orthorhombic Ga$_{4}$PAsSb$_{2}$ (space group No. 38) was studied in sX-LDA, where its computed band-gap energy equals 0.3 eV.

Within PBEsol, monoclinic Y$_{5}$Si$_{2}$O$_{12}$ (space group No. 12) is found to have a V/N of 12 Å³/atom.

Within PBEsol, monoclinic Ag$_{3}$HfBr$_{7}$ (space group No. 8) is found to have an avg. 1NN shell distance (Br site) of 2.573 Å.

Within BEEF-vdW, monoclinic Ag$_{8}$In$_{3}$ (space group No. 12) is found to have a computed band-gap energy of 0.0 eV.

Within PBEsol, monoclinic AgZnSbSe$_{2}$ (space group No. 11) is found to have a formation enthalpy of 0.0 eV per atom.

RhCo2Cu2Al5 (space group C2/m) was studied in PBEsol, where its average DOS within approximately ±0.2 eV of the Fermi level equals 0.476 states/eV per atom.

Rb2CdGeSe4 (space group I-4) (on the lattice of K2CdGeSe4) was studied in GW (G₀W₀@r²SCAN), where its computed band-gap energy equals 3.1 eV.

Within rVV10, monoclinic C$_{2}$H$_{4}$N$_{4}$ (space group No. 14) (at 0.5 GPa) is found to have a lowest zone-centre optic mode frequency (negative when imaginary) of 42.36 cm⁻¹.

Within revTPSS, hexagonal Hf$_{4}$Si$_{2}$AsS (space group No. 187) is found to have a spectral reflectance at 589 nm of 51.42 %, a 193 nm refractive index of 1.641 and an extinction coefficient κ (λ = 193 nm) of 2.426.

Within PET-OMat-S (machine-learned potential), orthorhombic Nb$_{2}$Pt$_{5}$Al (space group No. 47) is found to have a V/N of 16 Å³/atom.

Within r2SCAN, rhombohedral Sc$_{4}$RhCo$_{2}$Zn (space group No. 166) is found to have a computed band-gap energy of 0.0 eV.

NbPtIn (space group P-62m) was studied in r2SCAN, where its average DOS within approximately ±0.2 eV of the Fermi level equals 0.745 states/eV per atom.

tetragonal Fe$_{2}$Ni$_{9}$Cu (space group No. 123) was studied in LDA, where its net magnetic moment μ equals 0.9 Bohr magnetons per atom.

Within HSE06, TiAl8 (space group I4/mmm) is found to have a computed band-gap energy of 0.0 eV.

ordered In0.1Ga0.1Al0.8As0.4P0.6 (space group Pm) was studied in PBEsol, where its empirically predicted hardness H$_{V}$ equals 6.367 GPa, its isotropic aggregate V$_{P}$ equals 6.323 km s⁻¹, its shear sound speed (polycrystalline) equals 3.538 km s⁻¹ and its elastic Debye temperature θ$_{D}$ equals 419.5 K.

orthorhombic Ho$_{5}$Fe$_{2}$C$_{7}$ (space group No. 65) was studied in PBE, where its length of lattice vector a equals 7.677 Å, its b equals 14.11 Å and its lattice parameter c equals 3.471 Å.